Simulation summary

RPBE on rescaled r²SCAN geometries gives a free-standing 3.1 nm thick (111) film of copper (Cu) (Fm-3m) (15 atomic layers, with 9 N atoms/nm² adsorbed in an ordered layer on the top face) (remark: this method missed its lab check on elements' work functions) an average work function of the top and bottom surfaces of 5.47 eV.
r²SCAN+rVV10 predicts that a freestanding (010)-oriented Hf0.5Zr0.5O2 thin film 6 cation layers thick, cut from the ferroelectric orthorhombic Pca2_1 phase (polar axis c, Hf and Zr in alternate planes, with 1 × (O replaced by 2 F) on each face per 27 Å² cell) (remark: not checked against measurements) has an out-of-plane distance between metal-ion layers 1 and 2, numbered from each free surface and averaged over the two of 2.329 Å, an out-of-plane distance between metal-ion layers 2 and 3, numbered from each free surface and averaged over the two of 2.699 Å and an out-of-plane distance between metal-ion layers 3 and 4, numbered from each free surface and averaged over the two of 2.331 Å.
HSE06 on r²SCAN geometries predicts that an O atom (bonded to 2 Ga and 1 Zn at 1.84 to 2.01 Å) in amorphous In-Ga-Zn oxide (In:Ga:Zn = 1:4:1) (defect-free, quenched sample 2) (remark: such values missed their lab check; a learned potential made the glass) has a NQCC C_Q for ¹⁷O of 5.46 MHz.
r²SCAN ΔSCF on r²SCAN+rVV10 geometries gives a Si atom (bonded to 3 H and N) of intact adsorbed SiH3(NiPr2) on bare Ru(0001) slab (coverage 0.99 per nm²) (remark: its lab check passed, but had no case like this; at best metastable, as a reacted form is lower; the hole is probably overscreened in this small cell; a charge-transfer final state, so the main line may lie higher) a Si 2p3/2 core-level binding energy relative to EF (calibrated against one experimental peak) of 101.04 eV.
rev-vdW-DF2 gives C in place of one N atom in the top plane of the TiN(100) surface (remark: run without spin, though it may be magnetic) a signed vertical distance of C above the clean slab's top atoms of 0.05 Å, a shift of C from its lattice site of 0.05 Å, a shortest C–Ti distance of 2.12 Å, a QTAIM charge of C of -1.71 e and a largest host-lattice atomic displacement u_max of 0.02 Å.
CCSD(T)//ωB97X-D3(BJ) predicts that gaseous SnMe(OH)2 (name: dihydroxo(methyl)tin) (remark: not checked against measurements) has a VIE of 8.15 eV, an adiabatic IE of 7.21 eV, an E(neutral) − E(anion) with both at the neutral equilibrium geometry of 1.73 eV, an adiabatic electron affinity of 2.35 eV and a VDE (anion) of 2.82 eV.
transition-state theory on HSE06-D3(BJ)//r²SCAN+rVV10 predicts that the reaction In (adatom) + Al (top layer) → In (top layer) + Al (adatom) (an adatom's exchange into the top layer) on clean (110)-oriented AlAs surface (1.36 nm² cell) (remark: not checked against measurements) has a lg(k/s⁻¹) at 400 °C of 0.0, a lg(k/s⁻¹) at 550 °C of 2.3 and a lg(k/s⁻¹) at 700 °C of 4.0.
HISS predicts that a vacant O site with NH introduced, near the interface of amorphous HfO2 on amorphous In2O3 (2.0 Å into the amorphous HfO2 from interface 1) (remark: one site in one model; a metastable level in HSE06; the passivant doesn't stay bonded at the defect; the same calculation in HSE06 missed its lab check) has an E(+1/0) − EV, with EV of amorphous In2O3 of 1.88 eV.
LAK on r²SCAN geometries predicts that a Zn atom (bonded to 4 O; 2.63 Å from the defect) at interstitial H (charge -1; as H on metal; nearest metals In at 1.9 Å, Ga at 2.0 Å, Zn at 2.6 Å, Ga at 3.1 Å and Zn at 3.4 Å) in amorphous InGaZnO4 (a-InGaZnO4) (remark: such values missed their lab check; a learned potential made the glass; usually not the lowest form at this charge) has a ⁶⁷Zn quadrupolar coupling constant C_Q of 17.9 MHz.
detailed balance with unit sticking on r²SCAN+rVV10//rev-vdW-DF2 predicts that MoOCl3 adsorbed on Mo/N-terminated β-Mo2N(001) (remark: the same calculation in rev-vdW-DF2 missed its lab check on binding energies) has a log10 of the rate constant for desorption in s⁻¹ at 200 °C of -43.8, a log10 of the rate constant for desorption in s⁻¹ at 300 °C of -32.7 and a log10 of the rate constant for desorption in s⁻¹ at 400 °C of -24.9.
r²SCAN+rVV10 predicts that MoOCl4 adsorbed on Cu2O(100) with 5.6 bridging OH per nm² (a model of copper's native oxide) (1.43 nm² cell) (remark: not checked against measurements; an electron probably moves on adsorption) has an adsorption energy for molecular (undissociated) adsorption, negative if favorable of -2.82 eV.
ωB97M-V/SMD//B3LYP-D4 with no outer waters gives the aqueous species Cr(CH3N5)(OH)(H2O)4²⁺ (octahedral, quartet, ligand bound by 1 ring N, protonated at ring N; ligand, in any protonation state: 5-aminotetrazolate) a highest occupied MO energy of -9.727 eV, a LUMO energy level (E_LUMO, potentially a diffuse state) of 0.177 eV, a gas-to-solution transfer energy (continuum solvent model) of -889.3 kJ/mol and a dipole moment μ about the centre of mass of 11.00 D.
optB88-vdW//rev-vdW-DF2 predicts that CHCCHCHC/MoSi2(110) (tetragonal phase, Mo/Si-terminated) (remark: the same calculation in rev-vdW-DF2 missed its lab check) has a formation energy referenced to gas-phase CH4 and H2 of 5.09 eV.
CCSD(T)//PBE0-D3(BJ) predicts that the gas-phase reaction SeH(nPr) → SeH + nPr has a bond dissociation enthalpy, ΔH_298 of 264.2 kJ/mol.
RPBE//r²SCAN+rVV10 gives the reaction Ga(CH3)3(g) + H* → Ga(CH3)2* + CH4(g) (exchange with a surface group; the molecule's C atom bonds to the surface group's H atom, and the rest of the molecule stays on the surface) at a surface N atom on H-covered AlN(000-1) surface (H on three top atoms in four, 1.00 nm² cell) (remark: not checked against measurements; includes a rearrangement after desorption) a product desorption energy of -0.31 eV.
PBEsol on r²SCAN geometries gives diffusion of interstitial manganese in titanium (Ti) (P63/mmc) (remark: the same calculation in r2SCAN missed its lab check) a highest transition-state energy, with the substitutional dopant as the zero of energy of 0.87 eV.